## oxygen vacancy near the a-Al₂O₃/a-InGaZn₄O₇ interface, 0.1 Å into the amorphous Al2O3 from interface 1, at a site bonded to 2 Al + 2 Zn
TASK results
remark: one site in one model; a nearby site is lower; a lower state of another sort isn't counted; not converged with the cell's size; a lower structure may be missing; the same calculation in HSE06 missed its lab check
+2/0 trap level above the valence band edge of amorphous InGaZn₄O₇: 2.05 eV

## oxygen vacancy near the a-HfO₂/a-InGaZn₄O₇ interface, 5.5 Å into the amorphous InGaZn4O7 from interface 1, at a site bonded to 1 In + 3 Zn
r²SCAN results
remark: one site in one model; one charge is only metastable; the glass itself may hold the carrier; a nearby site is lower; a lower state of another sort isn't counted; not converged with the cell's size; a lower structure may be missing; the same calculation in HSE06 missed its lab check
+2/+1 trap level above the valence band edge of amorphous InGaZn₄O₇: 1.77 eV
+2/0 trap level above the valence band edge of amorphous InGaZn₄O₇: 1.49 eV